{"compound": "SnPtGe", "space_group": "F-43m, no. 216", "system": "Bi-for-Ge substitution (Bi_Ge), on 1 of 8 sublattice sites", "method": "HSE06", "substitution energy [eV]": 0.7}
{"compound": "Y2Ga2Se", "space_group": "R-3m", "system": "Te substituting for Se, 1 in 7", "method": "HSE06", "substitution energy [eV]": 0.9}
{"compound": "AlVO4", "space_group": "F-43m", "system": "Pb substituting for Al, 1 in 8", "method": "HSE06", "remark": "doubtful: it includes the strain energy of another functional's geometry", "substitution energy [eV]": 6.9}
{"compound": "Ba3Rh4Sn4", "space_group": "I-42m, no. 121", "system": "Al-for-Sn substitution (Al_Sn), on 1 of 12 sublattice sites", "method": "r²SCAN", "substitution energy [eV]": 0.3}
{"compound": "L21 TiCu2Al", "system": "Mn-for-Al substitution (Mn_Al), on 1 of 8 sublattice sites", "method": "r²SCAN", "remark": "doubtful: it includes the strain energy of another functional's geometry", "substitution energy [eV]": 1.0}
{"compound": "δ′-NbN", "system": "Ga-for-Nb substitution (Ga_Nb), on 1 of 24 sublattice sites", "method": "r²SCAN", "substitution energy [eV]": 4.1}
{"compound": "Ag2HgGeS2Te2", "space_group": "Fmm2, no. 42", "system": "Sb-for-Te substitution (Sb_Te), on 1 of 8 sublattice sites", "method": "WC", "remark": "doubtful: it includes the strain energy of another functional's geometry", "substitution energy [eV]": 0.4}
{"compound": "Mg3IrZn8", "space_group": "P3m1, no. 156", "system": "Ag-for-Mg substitution (Ag_Mg) (next to 4 Mg and 12 Zn), on 1 of 9 sublattice sites", "method": "vdW-DF", "remark": "doubtful: it includes the strain energy of another functional's geometry", "substitution energy [eV]": 0.1}
{"compound": "Sc3Fe8Ga", "space_group": "Cm, no. 8", "system": "Co-for-Fe substitution (Co_Fe) (site 1 of 4), on 1 of 24 sublattice sites", "method": "PET-OMat-S (machine-learned potential)", "substitution energy [eV]": -0.1}
{"compound": "Tl2GeF6", "space_group": "Fm-3m", "system": "Cl substituting for F, 1 in 24", "method": "HSE06", "remark": "doubtful: it includes the strain energy of another functional's geometry", "substitution energy [eV]": 2.2}
{"compound": "stannite Cu2HgSnTe4", "system": "P-for-Hg substitution (P_Hg), on 1 of 4 sublattice sites", "method": "HSE06", "remark": "doubtful: it includes the strain energy of another functional's geometry", "substitution energy [eV]": 2.6}
{"compound": "Sc2Co3Si", "space_group": "P6_3/mmc, no. 194", "system": "In-for-Si substitution (In_Si), on 1 of 6 sublattice sites", "method": "rev-vdW-DF2", "remark": "doubtful: it includes the strain energy of another functional's geometry", "substitution energy [eV]": 2.3}